Relaxed structures from a DFT study of the gas-phase silylation Ir(acac)(cod) + SiH2Cl2 → Ir(SiHCl2)(cod) + Hacac; Hacac: acetylacetone (enol), acac: acetylacetonate, cod: 1,5-cyclooctadiene

They can include metastable forms and fragments. Learned potentials proposed many of the starting structures.

A free molecule (8 C, 2 Cl, 13 H, 1 Ir and 1 Si atoms, singlet), relaxed in ωB97X-D3(BJ):
25
pbc="F F F"
Ir -1.271 0.16 -0.167
C 0.447 0.381 -1.547
H 0.049 0.953 -2.393
C 0.088 -0.966 -1.465
H -0.543 -1.367 -2.268
C 0.782 -2.004 -0.607
H 0.12 -2.882 -0.56
H 1.713 -2.343 -1.097
C 1.071 -1.513 0.825
H 1.118 -2.383 1.497
H 2.062 -1.038 0.883
C 0.003 -0.546 1.332
H -0.586 -0.923 2.175
C 0.109 0.874 1.215
H -0.391 1.473 1.986
C 1.251 1.604 0.534
H 2.132 1.654 1.199
H 0.922 2.643 0.378
C 1.638 0.991 -0.827
H 2.076 1.773 -1.465
H 2.422 0.229 -0.704
Cl -4.079 2.527 0.973
Si -3.364 0.625 0.635
H -4.499 -0.241 1.042
Cl -3.272 0.319 -1.576

An intermediate (13 C, 2 Cl, 21 H, 1 Ir, 2 O and 1 Si atoms, singlet), relaxed in ωB97X-D3(BJ):
40
pbc="F F F"
Ir 0.438 0.27 -0.433
C -3.586 0.77 1.3
H -3.51 1.863 1.419
H -4.596 0.516 0.952
H -3.398 0.314 2.282
C -2.511 0.343 0.331
O -1.336 0.354 0.796
C -2.877 -0.027 -0.982
H -3.936 0.019 -1.236
C -2.013 -0.578 -1.935
C -2.572 -1.126 -3.224
H -2.16 -0.543 -4.062
H -2.236 -2.166 -3.351
H -3.669 -1.087 -3.256
O -0.744 -0.687 -1.832
C 1.277 1.175 1.303
H 0.896 2.199 1.39
C 2.317 0.957 0.375
H 2.642 1.829 -0.196
C 3.374 -0.135 0.526
H 4.321 0.242 0.113
H 3.563 -0.301 1.597
C 3.021 -1.457 -0.178
H 3.586 -2.292 0.274
H 3.34 -1.399 -1.229
C 1.543 -1.783 -0.171
H 1.167 -2.334 -1.039
C 0.706 -1.655 0.91
H -0.295 -2.09 0.826
C 1.139 -1.201 2.293
H 2.17 -1.536 2.473
H 0.519 -1.723 3.037
C 1.01 0.319 2.527
H -0.013 0.544 2.857
H 1.684 0.634 3.344
Cl -1.336 3.473 -0.233
Si -0.105 2.283 -1.422
H -0.828 2.191 -2.713
H 1.5 0.294 -1.59
Cl 1.507 3.53 -1.843
